First-principles data

[scalar-relativistic PBE0] helium–yttrium neutral-atom pair in isolation, pair energy minus the sum of the isolated-atom energies, lowest state found (remark: not checked against measurements): potential energy of interaction with the atoms 3.5 Å apart = 0.033 eV